DFT results

We ran GGA-PBEsol on Zr3NbTi2Ge4 [Amm2] (+1.6% biaxial strain in the (100) plane) and found that its R at 589 nm is 49.95 %, its n(589 nm) is 3.446, its extinction coefficient at 589 nm is 2.788, its n(193 nm) is 1.798 and its extinction coefficient at 193 nm is 2.800. When B2 TiRu [Pm-3m] is calculated with TPSS, the R at 589 nm is 60.77 %, the n(589 nm) is 5.618, the extinction coefficient at 589 nm is 3.672, the n(193 nm) is 0.839 and the extinction coefficient at 193 nm is 2.783. We ran TM on tetragonal Fe4GaTi3 [P4/mmm, #123] (under biaxial strain of +3% in the (001) plane) and found that its R at 589 nm is 58.46 %, its n(589 nm) is 4.797, its extinction coefficient at 589 nm is 3.547, its n(193 nm) is 1.208 and its extinction coefficient at 193 nm is 2.198. When tetragonal BaCeMn2O6 [P4/mmm, #123] is calculated with r²SCAN, the R at 589 nm is 15.55 %, the n(589 nm) is 1.532, the extinction coefficient at 589 nm is 0.919, the n(193 nm) is 1.955 and the extinction coefficient at 193 nm is 0.663. When hexagonal cadmium oxide [P6_3mc, #186] is calculated with GGA-PBEsol, the R at 589 nm is 15.23 %, the n(589 nm) is 2.041, the extinction coefficient at 589 nm is 0.619, the n(193 nm) is 1.741 and the extinction coefficient at 193 nm is 0.573. When CdO (rock salt) is measured, the refractive index is 2.49. When tetragonal Al5NbW2 [P4/mmm, #123] is calculated with TASK, the R at 589 nm is 50.41 %, the n(589 nm) is 4.016, the extinction coefficient at 589 nm is 2.689, the n(193 nm) is 1.842 and the extinction coefficient at 193 nm is 1.973. When CrSi2 [Fddd] (+2.25% shear strain between [010] and [100]) is calculated with GGA-PBEsol, the R at 589 nm is 47.80 %, the n(589 nm) is 4.028, the extinction coefficient at 589 nm is 2.363, the n(193 nm) is 2.073 and the extinction coefficient at 193 nm is 3.969. When CrSi2 (P6222) is measured, the refractive index is 2.458 (at 400 nm, polycrystalline film). When NbCo3Al2 [P4/mmm] is calculated with LDA, the R at 589 nm is 57.38 %, the n(589 nm) is 3.246, the extinction coefficient at 589 nm is 3.526, the n(193 nm) is 1.637 and the extinction coefficient at 193 nm is 2.253.